Calculated properties

- Fe13Zn3 (Amm2, #38): r²SCAN heat of formation 0.02 eV atom⁻¹
- melilite-type Gd2Be2GeO7: HSE computed minimum vertical gap between the valence and conduction bands 6.33 eV
- Cu2CdBr4 (I-42m): r2SCAN+rVV10 bulk modulus B0 26 GPa
- TaMoCo6 (P-6m2, #187): r²SCAN shear modulus μ 110 GPa, Young's modulus E 284 GPa
- VCo5 (Cmmm, #65): r²SCAN maximum on-site magnetic moment 1.82 μ_B, magnetisation μ0M 1.13 T, magnitude of the spin polarisation P at the Fermi energy 65 %
- LaCd3(CN2)2F5 (Cm, #8): HSE atomic volume 13.3 Å^3/atom
- stibioclaudetite (SbAsO3): r2SCAN+rVV10 shear modulus μ 19 GPa, Young's modulus E 45 GPa
- anti-Ruddlesden-Popper Sr4P2O: QSGW computed energy gap 2.86 eV
- Mg2Ru2O7 (I4122, #98), (112) surface plane: r²SCAN (remark: may be polar) surface formation energy 1.18 J m-2
- Cd4Te2SeS (I-42m, #121): r²SCAN heat of formation -0.65 eV atom⁻¹
- SnB4O7 (Pmn21), (110) surface: r²SCAN surface formation energy 0.74 J m-2
- DyPdIn (P-62m, #189), (20-21) surface plane: r²SCAN surface formation energy 1.20 J m-2
- K3Au3Bi2 (R-3m): r2SCAN+rVV10 heat of formation -0.41 eV atom⁻¹
- RbYMnWO6 (P21, #4): r2SCAN+U shear modulus μ 36 GPa, Young's modulus E 92 GPa
- half-Heusler MgCuBi, (100) surface plane: r²SCAN E_vac − EF 4.04 eV
- Sr2H2ICl (P4mm): HSE computed energy gap 4.73 eV